First-principles data

Within r²SCAN+U, Mg₂V₄O₉ (space group Cc) is found to have a theoretical density of 4.39 g/cm^3 and an energy relative to competing phases of 34 meV atom⁻¹.

Within r2SCAN, Sr2SiO3Cl2 (space group I4/m) is found to have a theoretical density of 3.58 g/cm^3, an energy relative to competing phases of -15 meV atom⁻¹ and a cohesion energy of 5.55 eV/atom.

Sr₃CaTi₄O₁₂ (space group Im-3m) was studied in HSE06, where its theoretical density equals 4.87 g/cm^3 and its energy relative to competing phases equals 16 meV atom⁻¹.

Ag₄HfTe₄ (space group I-42m) was studied in r2SCAN, where its theoretical density equals 6.80 g/cm^3 and its cohesion energy equals 3.36 eV/atom.

Within r²SCAN+rVV10, rhombohedral BaCeO₃ is found to have a theoretical density of 6.36 g/cm^3, an energy relative to competing phases of -33 meV atom⁻¹ and a cohesion energy of 6.50 eV/atom. When BaCeO3 (perovskite type, Pnma) is measured, the density is 6.355 g/cm³ (X-ray cell volume).

Within r2SCAN, YNiAg (space group Cmcm) is found to have a theoretical density of 7.43 g/cm^3, an energy relative to competing phases of 1 meV atom⁻¹, a cohesion energy of 4.22 eV/atom and a density of states at the Fermi energy of 0.67 per eV per atom.

α-Sc was studied in r2SCAN, where its theoretical density equals 2.99 g/cm^3, its energy relative to competing phases equals 0 meV atom⁻¹, its cohesion energy equals 4.03 eV/atom and its density of states at the Fermi energy equals 0.84 per eV per atom. Experiment gives it a density of 2.989 g/cm³ (hexagonal) and a cohesive energy of 3.9 eV per atom (hcp).

Within r²SCAN+rVV10, chalcopyrite AgGaSe₂ (space group I-42d) is found to have a theoretical density of 5.68 g/cm^3, an energy relative to competing phases of -29 meV atom⁻¹ and a cohesion energy of 3.40 eV/atom. As measured, AgGaSe2 (I-42d) has a density of 5.71 g/cm³ (single crystal) and a cohesive energy of 3.651 eV per atom (mass spectrometry).

Within r2SCAN, Fe₆Ga₂C (space group P4/mmm) is found to have a theoretical density of 7.72 g/cm^3, an energy relative to competing phases of 105 meV atom⁻¹, a cohesion energy of 4.59 eV/atom and a density of states at the Fermi energy of 0.50 per eV per atom.

La3Ni4 (space group Cmcm) was studied in r²SCAN+rVV10, where its theoretical density equals 7.85 g/cm^3, its energy relative to competing phases equals 3 meV atom⁻¹, its cohesion energy equals 4.88 eV/atom and its density of states at the Fermi energy equals 0.71 per eV per atom.

Within r2SCAN, rock-salt YBi is found to have a theoretical density of 7.83 g/cm^3, an energy relative to competing phases of -282 meV atom⁻¹, a cohesion energy of 4.33 eV/atom and a density of states at the Fermi energy of 0.11 per eV per atom.

Within r2SCAN, CeMgSn (space group Pnma) is found to have a theoretical density of 5.67 g/cm^3 and an energy relative to competing phases of -46 meV atom⁻¹.

Within r²SCAN+rVV10, Ag₂SnTe₂Se (space group Cmc2₁) is found to have a theoretical density of 5.96 g/cm^3, an energy relative to competing phases of 56 meV atom⁻¹ and a cohesion energy of 3.05 eV/atom.

Within r2SCAN, HfZr₃ (space group P6₃/mmc) is found to have a theoretical density of 8.10 g/cm^3, an energy relative to competing phases of 34 meV atom⁻¹ and a density of states at the Fermi energy of 0.70 per eV per atom.

ScNiCu (space group Cmcm) was studied in r2SCAN, where its theoretical density equals 6.38 g/cm^3, its energy relative to competing phases equals 14 meV atom⁻¹, its cohesion energy equals 4.54 eV/atom and its density of states at the Fermi energy equals 0.67 per eV per atom.

Within r2SCAN, antiperovskite Sc₃SnC is found to have a theoretical density of 4.77 g/cm^3, an energy relative to competing phases of -123 meV atom⁻¹, a cohesion energy of 5.47 eV/atom and a density of states at the Fermi energy of 0.51 per eV per atom.

Within PBEsol, Zr₆Sn₂O (space group P4/mnc) is found to have a theoretical density of 7.59 g/cm^3, an energy relative to competing phases of 90 meV atom⁻¹ and a density of states at the Fermi energy of 0.56 per eV per atom.

Within r2SCAN, KTmO₂ (space group R-3m) is found to have a theoretical density of 6.50 g/cm^3 and an energy relative to competing phases of -158 meV atom⁻¹.

BaGa₂O₄ (space group P6₃) was studied in r2SCAN, where its theoretical density equals 5.13 g/cm^3, its energy relative to competing phases equals 9 meV atom⁻¹ and its cohesion energy equals 5.17 eV/atom.

Within r²SCAN+rVV10, In₃SbTe₃ (space group I4₁32) is found to have a theoretical density of 6.52 g/cm^3, an energy relative to competing phases of 157 meV atom⁻¹, a cohesion energy of 2.83 eV/atom and a density of states at the Fermi energy of 0.52 per eV per atom.

Sr3Ag4Sn4 (space group Immm) was studied in r2SCAN, where its theoretical density equals 6.70 g/cm^3, its energy relative to competing phases equals 32 meV atom⁻¹, its cohesion energy equals 3.17 eV/atom and its density of states at the Fermi energy equals 0.54 per eV per atom.

Within r²SCAN+U, Cu6GeO8 (space group R-3m) is found to have a theoretical density of 5.16 g/cm^3.

Mg₂WN₃ (space group C2/c) was studied in r2SCAN, where its theoretical density equals 6.44 g/cm^3, its energy relative to competing phases equals 137 meV atom⁻¹, its cohesion energy equals 5.23 eV/atom and its density of states at the Fermi energy equals 0.07 per eV per atom.

Lu₂AgHg (space group Fm-3m) was studied in r²SCAN+rVV10, where its theoretical density equals 12.15 g/cm^3, its energy relative to competing phases equals -1 meV atom⁻¹, its cohesion energy equals 3.71 eV/atom and its density of states at the Fermi energy equals 0.60 per eV per atom.